Calculated properties

r2SCAN gives Ge migration by the vacancy mechanism in Al3Sc in Pm-3m (on Al's site, paired with a vacancy of Al) a germanium Bader net charge in the minimum-energy state of -1.42 e, a magnetic moment of Ge in the lowest-energy state of 0.0 Bohr magnetons, a relaxation volume Ω$_{rel}$ of the lowest-energy state of -2.4 Å3, a shortest Ge-Sc distance in the lowest-energy state of 2.81 Å and a shortest Ge-Al distance in the lowest-energy state of 2.88 Å.